Computed values

crystal & symmetry & method & density of electronic states g(E) within roughly 0.4 eV on either side of the Fermi level [states/eV per atom] \\
\hline
Pd$_{4}$PtNiGe$_{3}$ & No. 1 & HSE06 & 0.194 \\